Calculated properties

bare Rh(111), P atom (bonded to 3 Cl, and to Rh of the surface) of intact adsorbed PCl3, coverage 1.01 per nm² | r²SCAN+rVV10 (remark: at best metastable, as a reacted form is lower) | smallest bond length d(P–Cl) 2.05 angstrom | max. P-Cl bond distance 2.16 angstrom | r(P_ads–Rh_surf) 2.10 angstrom | height h above the top non-H atom of the adsorbate-free slab 2.2 angstrom